DFT results

Calculations on Li3NbS4 [P-43m] with r2SCAN yield a hole mass (harmonic mean over directions) of 2.072 m_e.
With HSE06@PBE, we obtain for triclinic ordered Sn0.5Ge0.5Sb2Se4 [#1] (remark: doubtful: the step to a band edge, which was taken from another method's bands, may not hold here) a computed smallest direct gap of 0.503 eV.
Calculations on trigonal zinc silicon nitride [#156] (ε_[0001] = -0.5%, uniaxial) with PBEsol yield a lowest optical phonon at the zone centre (negative if imaginary) of 161.5 cm⁻¹.
Calculations on rhombohedral MnZnO3 [#155] (-1.5% equibiaxial strain in (0001)) with LDA yield a computed band gap of 1.01 eV.
Calculations on příbramite (copper antimony diselenide) (+1.5% equibiaxial strain in (001)) with r2SCAN yield an electron effective mass of 0.32 electron masses.
With r2SCAN, we obtain for monoclinic ordered Sr0.5Ca0.5Cd2As2 [#12] a mean distance from the As site to its 7 nearest neighbours of 2.913 Å.
Calculations on rhombohedral ordered HgSe0.2Te0.8 [#160] with LDA yield a computed band gap of 0.00 eV.
Calculations on rhombohedral ordered Hg0.5Zn0.5Se [#160] with r2SCAN+rVV10 (remark: doubtful: it includes the strain energy of another functional's geometry) yield a formation energy of -0.47 eV per atom.
Calculations on α-Si3N4 [P31c] (-1.5% biaxial strain in the (11-20) plane) with PBEsol (remark: doubtful) yield a hole mass (harmonic mean over directions) of 1.306 m_e.
Calculations on rhombohedral AgLaO2 [#166] (at the lattice parameters of KLaO2) with PBE+D3 yield an electron effective mass of 0.35 electron masses.
With PBEsol, we obtain for beta-disodium disulfide (+3% equibiaxial strain in (11-20)) an energy relative to the unstrained cell of 4.697 meV/atom and a mean in-plane stress, positive in tension of 1.375 GPa.
Calculations on orthorhombic ordered Na0.25Li0.75H [#47] (+1.5% equibiaxial strain in (100)) with PBEsol yield a computed band gap of 3.03 eV.